Simulation summary

| crystal | space group | theory | result |
|---|---|---|---|
| UInBa$_{2}$O$_{6}$ | I4/m, No. 87 | r²SCAN+U | Bader partial charge averaged over Ba sites 1.59 e; Bader partial charge averaged over In sites 1.96 e; Bader partial charge averaged over U sites 2.75 e; Bader partial charge averaged over O sites -1.32 e |
| Sn$_{2}$PdNiHf$_{2}$ | Pm, No. 6 | r²SCAN | Bader partial charge averaged over Hf sites 1.65 e; Bader partial charge averaged over Ni sites -1.19 e; Bader partial charge averaged over Pd sites -1.53 e; Bader partial charge averaged over Sn sites -0.29 e |
| Zn$_{4}$RhZr | F$\bar{4}$3m, No. 216 | r²SCAN | Bader partial charge averaged over Zr sites 1.51 e; Bader partial charge averaged over Rh sites -0.80 e; Bader partial charge averaged over Zn sites -0.18 e |
| Ag$_{2}$AcO$_{4}$ | C2/c, No. 15 | r²SCAN | Bader partial charge averaged over Ag sites 1.02 e; Bader partial charge averaged over Ac sites 2.33 e; Bader partial charge averaged over O sites -1.09 e |
| ekanite (ThCa$_{2}$Si$_{8}$O$_{20}$) | - | r²SCAN | Bader partial charge averaged over Ca sites 1.64 e; Bader partial charge averaged over Th sites 2.97 e; Bader partial charge averaged over Si sites 3.35 e; Bader partial charge averaged over O sites -1.65 e |
| VCrRh | P4/nmm | r²SCAN | Bader partial charge averaged over V sites 0.88 e; Bader partial charge averaged over Cr sites -0.10 e; Bader partial charge averaged over Rh sites -0.78 e |
| BiPd$_{2}$As | R$\bar{3}$m, No. 166 | r²SCAN | Bader partial charge averaged over Pd sites -0.27 e; Bader partial charge averaged over Bi sites 0.54 e; Bader partial charge averaged over As sites 0.00 e |
| Ga$_{3}$InPt | P2$_{1}$/m, No. 11 | r²SCAN | Bader partial charge averaged over Pt sites -1.34 e; Bader partial charge averaged over In sites 0.37 e; Bader partial charge averaged over Ga sites 0.33 e |